Compound, Space group, Case, Functional, Remark, Result
the gas-phase dissociative ionization e⁻ + WO(OMe) → W(OMe)⁺ + O + 2 e⁻, -, -, PBE0-D3(BJ)//ωB97X-D3(BJ), not checked against measurements, "E_th (thermochemical, 0 K) 14.57 eV"
gas-phase reaction Ir(EtCp)(cod) → Ir(EtCp) + cod, -, "cod: 1,5-cyclooctadiene", RPBE//PBE0-D3(BJ), not checked against measurements, molar enthalpy of reaction at 298 K 398.9 kJ mol⁻¹
HfZrO4, Pc, "W_Hf, net spin 1 μB at charge -3 and 0 μB at charge -4", HISS, the host also self-traps holes; such values missed their lab check, "spectral width of the emission at T = 0 K (h⁺ capture, initial q = -4) 0.42 eV"
gaseous MgCl(NHMe), -, name: chloro(methylamido)magnesium, ωB97M-V//ωB97X-D3(BJ), -, Mg-centred 3s character of the orbital holding the additional electron in the structurally relaxed anion 58 %; Cl-centred 3p character of the orbital holding the additional electron in the structurally relaxed anion 5 %; proportion of the added electron's orbital lying outside the occupied shells of the free atoms at the optimized anion geometry 29 %; √⟨r²⟩ of the excess-electron orbital at the anion's equilibrium structure 2.5 Å
pristine tungsten (110) substrate, -, "surface W atom (bonded to 10 W, and to O of the adsorbate; 0.1 Å above the adsorbate-free surface's top heavy atom) beside intact adsorbed EtOH, coverage 0.88 per nm²", PBEsol ΔSCF on r²SCAN+rVV10 geometries, "its lab check passed, but had no case like this", "W 4f7/2 BE (vs. E_F, one-point calibration to experiment) 31.45 eV; XPS chemical shift of W 4f7/2 from the substrate component 0.06 eV"
Mo segregated at the Σ3 (112)[1-10] symmetric tilt grain boundary in fcc Rh, -, "substituting on the most compressed Rh site, one solute atom per 0.71 nm²", DFT-r2SCAN, this method missed its lab check, "solute binding energy relative to a substitutional site in bulk Rh, negative if bound 0.06 eV"
α-Al2O3, -, "H_i, charge +1, C1 symmetry, local vibrational mode: the 3rd highest of 3, a bend or wag of H across its bond to O", DFT-r2SCAN, -, proportion of the vibrational mode's kinetic energy localised on the hydrogen of the defect 0.70; normalized kinetic energy distribution (KED) weight in the mode for a neighboring O atom 1.00 Å away from the defect's H 0.10; angle between the c axis and the displacement of the defect H atom 73 °
Cu, Fm-3m, Fe on Cu's site at the intrinsic stacking fault on (111), DFT-r2SCAN, not checked against measurements; an electronic state is unsure, "ΔE_seg (site adjacent to the fault plane, nearest position, negative = segregation favored) 0.033 eV; segregation energy at the lowest-energy site near the fault (negative = bound) -0.004 eV"
rock salt GaN with Ca on 4.17% of the cation sites and Ti on 4.17% of the cation sites, -, "stress-free, one quasi-random Ga44Ca2Ti2N48 cell", r²SCAN+rVV10, this method missed its lab check, total energy relative to the wurtzite structure 754.2 meV per formula unit
zinc blende GeSi, F-43m, Pd_Ge, DFT-HSE06, "unreliable, as a larger cell changes the relaxation energy greatly", mean phonon energy E_ph for capture of a hole by the -1 charge state 33 meV
abstraction AlH(CH3)2(g) + CH3(g) → Al(CH3)2(g) + CH4(g), -, -, PBE0-D3(BJ)//ωB97X-D3(BJ), -, enthalpy change from reactants to products at 298 K -90.1 kJ mol⁻¹
bare amorphous InGaZnO4, -, "surface In atom (bonded to 3 O, and to Ru of the adsorbate; 0.7 Å below the adsorbate-free surface's top heavy atom) beside intact adsorbed RuCp2, coverage 0.86 per nm²", PBEsol ΔSCF on r²SCAN+rVV10 geometries, "its lab check passed, but had no case like this; one small patch, and a learned potential made the glass; a bond of the surface opens", XPS chemical shift of In 3d5/2 from the substrate component -0.31 eV
the gas-phase dissociation HfBr → Hf + Br, -, -, r²SCAN-D4//ωB97X-D3(BJ), "not checked against measurements; includes a large, rough spin-orbit shift; an atom's spin-orbit lowering may be too small", bond dissociation energy (BDE) at 0 K 4.42 eV
BHCl2* on Mo(111), -, -, rev-vdW-DF2, this method missed its lab check, "adsorption energy ΔE_ads (exothermic negative) -2.50 eV; formation energy relative to HCl(g), BH3(g) and H2(g) -4.29 eV"
clean (0001) surface of ruthenium, -, "MoO2Cl2 adsorbed on a full inhibitor layer of butanal (bound by butanal → C4H7O* + ½ H2; 3.8 per nm²), 1.57 nm² cell", transition-state theory on r²SCAN+rVV10, not checked against measurements; with estimated vibrations, log10 of the desorption prefactor of the molecularly adsorbed species in s⁻¹ at 400 °C 17.4
organosilicate glass (SiCOH) with two methyl groups to three Si (modelled as Si27C18O45H54), -, "reaction Si-O + HBr → Si-Br + H-O of one molecule with one Si-O bond, at one 1.61 Å bond picked as typical, with the attacked Si bonded to 4 O, and the leaving O to 2 Si at an angle of 145° to the bond", r²SCAN on r²SCAN+rVV10 geometries, the same calculation in r2SCAN+rVV10 missed its lab check on reaction energies; the glass is a bond-switching model, ΔE_r with respect to the isolated gas molecule and the empty glass host (exothermic if < 0) 0.88 eV